- SrMgAu2Al2 (P-3m1, trigonal): HSE06 formation energy -0.6 eV per atom